Sr3AgIn (Cmcm), (001) surface, 5.6 Å film by hybrid DFT (HSE06) => calculated energy gap 0.0 eV